Compound  Space group  Theory  Remark  Mixing enthalpy with respect to I-4 NaBaAgSnS4 and I-4 NaBaAgSnTe4 [meV per atom]
NaBaAgSnTe3S  P1  PBEsol  doubtful: the cell and its end members may not have kept one structure  8.130